First-principles data

| crystal | system | functional | remark | energy of the oxygen vacancy filling reaction with half a molecule of N₂ (defect charge 0 unfilled and -1 filled, Fermi level at the conduction band minimum, negative if favoured) [eV] | energy of the oxygen vacancy filling reaction with half a molecule of N₂ (defect charge +2 unfilled and -1 filled, Fermi level at the conduction band minimum, negative if favoured) [eV] |
|---|---|---|---|---|---|
| amorphous InGaZnO₄ (quenching rate = 270 K/ps) with one O atom replaced by N | O site, originally CN = 4 with r(Ga–O) = 1.90, 2.04 Å and r(In–O) = 2.12, 2.30 Å | DFT (r2SCAN) | a learned potential made the glass; not checked against measurements, and a related check on crystals missed; one site in one model | 0.25 | 1.65 |